- silicon (Si), Zr at an interstitial site (Zr_{i}), charge +2, spin 1, about C3v symmetry, nucleus: Si with 4 Si at 2.35 to 2.36 Å, 5.97 Å from the atom with the most spin, mean of 3 alike: r2SCAN on HSE06 geometries (remark: the isotropic part lacks core polarization) ²⁹Si isotropic hyperfine coupling constant -6.39 MHz, silicon-29 dipolar hyperfine coupling constant (A∥ − A_iso)/2 -0.35 MHz
- zinc blende SiGe, vacancy-vacancy pair (V_{Ge}–V_{Si}), an ordered alloy, charge -1, spin 1/2, about C1 symmetry, nucleus: Si with 4 Ge at 2.39 to 2.42 Å, 2.39 Å from the atom with the most spin: r2SCAN on HSE06 geometries (remark: the ground state is unsure; sensitive to the k-mesh; the isotropic part lacks core polarization) ²⁹Si isotropic hyperfine coupling constant -20.4 MHz, silicon-29 dipolar hyperfine coupling constant (A∥ − A_iso)/2 -4.57 MHz
- alpha-quartz SiO2 (P3221), C on Si's site next to interstitial O, charge +1, spin 1/2, about C1 symmetry, nucleus: Si with 4 O at 1.61 Å, 3.2 Å from the atom with the most spin: DD-PBE0 on HSE06 geometries (remark: the isotropic part lacks core polarization) ²⁹Si isotropic hyperfine coupling constant 0.33 MHz, silicon-29 dipolar hyperfine coupling constant (A∥ − A_iso)/2 -0.37 MHz
- 4H-silicon carbide, B-C pair (B_{C}–C_{i}), 4H polytype, charge 0, spin 1/2, on the quasi-cubic site of C, about Cs symmetry, nucleus: Si with 3 C at 1.86 to 1.88 Å and 1 B at 1.90 Å, 2.56 Å from the atom with the most spin: DFT-HSE06 (remark: this charge is never the stable one; the isotropic part lacks core polarization) ²⁹Si isotropic hyperfine coupling constant -147 MHz, silicon-29 dipolar hyperfine coupling constant (A∥ − A_iso)/2 -13.1 MHz